Task: estimate the DFT-PBEsol result for a F atom occupying a N lattice site (site 1 of 2) in Ti4CN3 (Cmmm) (16.7% F).
Answer: DOS near E_F (about ±0.4 eV) 0.356 states/eV per atom

Task: estimate the MS-PBEl result for an Ag2CaSiSe4(100) slab (I222) (14.1 Å film) (remark: doubtful: it includes the strain energy of another functional's geometry).
Answer: surface energy per unit area 0.15 J/m2